First-principles data

According to r2SCAN, hexagonal Ni<sub>2</sub>CuBe<sub>3</sub> (P6/mmm) has a mass density of 5.85 g/cm3, a cohesive energy of the solid of 4.22 eV/atom and a DOS(E<sub>F</sub>) of 0.405 per eV per atom. At the r2SCAN level, orthorhombic Cr<sub>2</sub>Ni<sub>3</sub>B<sub>6</sub> (Amm2) shows a mass density of 6.56 g/cm3, an energy relative to competing phases of 37 meV per atom, a cohesive energy of the solid of 5.56 eV/atom and a DOS(E<sub>F</sub>) of 0.36 per eV per atom. In the lab, BiTeI (P3m1) shows a density of 6.91 g/cm³ (experimental density). According to r2SCAN+rVV10, orthorhombic BiTeI (bismuth telluroiodide) (Pnma) has a mass density of 6.92 g/cm3, an energy relative to competing phases of 34 meV per atom and a cohesive energy of the solid of 2.54 eV/atom. At the r2SCAN+rVV10 level, tetragonal BaAu<sub>2</sub>O<sub>4</sub> (I4<sub>1</sub>/a) shows a mass density of 9.35 g/cm3 and a cohesive energy of the solid of 4.29 eV/atom. According to r2SCAN, orthorhombic BaCaSi (Pnma) has a mass density of 3.44 g/cm3, an energy relative to competing phases of -39 meV per atom and a cohesive energy of the solid of 3.46 eV/atom. In experiments on CoF2 (P42/mnm), the density is 4.43 g/cm³. According to r2SCAN+U, monoclinic CoF<sub>2</sub> (cobalt(II) fluoride) (C2/m) has a mass density of 4.89 g/cm3. At the r2SCAN level, tetragonal ScNi<sub>4</sub>Al (P4/mmm) shows a mass density of 6.96 g/cm3, a cohesive energy of the solid of 4.84 eV/atom and a DOS(E<sub>F</sub>) of 0.252 per eV per atom. According to r2SCAN+rVV10, rhombohedral LaBiTe<sub>3</sub> (R3m) has a mass density of 6.56 g/cm3, an energy relative to competing phases of 92 meV per atom and a cohesive energy of the solid of 3.84 eV/atom. Experimentally, Ni3S2 (R32) has a cohesive energy of 4.3 eV per atom. Experimentally, Ni3S2 (heazlewoodite, R32) has a density of 5.82 g/cm³. At the r2SCAN level, cubic Ni<sub>3</sub>S<sub>2</sub> (nickel subsulfide) (Ia-3d) shows a mass density of 6.01 g/cm3, an energy relative to competing phases of 199 meV per atom, a cohesive energy of the solid of 4.21 eV/atom and a DOS(E<sub>F</sub>) of 0.84 per eV per atom. At the r2SCAN+U level, monoclinic RbCrF<sub>4</sub> (C2/c) shows a mass density of 4.00 g/cm3. At the r2SCAN level, orthorhombic MnBeB (Pnma) shows a mass density of 5.20 g/cm3, a cohesive energy of the solid of 4.74 eV/atom and a DOS(E<sub>F</sub>) of 0.31 per eV per atom. Measurements on MoO3 (molybdite, Pnma) find a density of 4.71 g/cm³ (299 K, X-ray density). Measurements on MoO3 (rhombic, Pnma) find a cohesive energy of 5.5367 eV per atom (0 K). According to r2SCAN, cubic MoO<sub>3</sub> (molybdenum trioxide) (Pm-3m) has a mass density of 4.39 g/cm3, an energy relative to competing phases of 116 meV per atom and a cohesive energy of the solid of 5.49 eV/atom. According to r2SCAN+U, CsFeF3 (Cmmm) has a mass density of 5.24 g/cm3 and an energy relative to competing phases of 20 meV per atom. According to r2SCAN, Ba3Pb3V4O16 (P1) has a mass density of 6.14 g/cm3, an energy relative to competing phases of 15 meV per atom and a cohesive energy of the solid of 5.62 eV/atom. At the r2SCAN level, trigonal Sr<sub>5</sub>CaSn<sub>3</sub> (P3m1) shows a mass density of 3.70 g/cm3, an energy relative to competing phases of 39 meV per atom and a cohesive energy of the solid of 3.05 eV/atom. At the r2SCAN level, LiCaAlAs2 (P3m1) shows a mass density of 3.52 g/cm3, an energy relative to competing phases of -7 meV per atom and a cohesive energy of the solid of 3.60 eV/atom.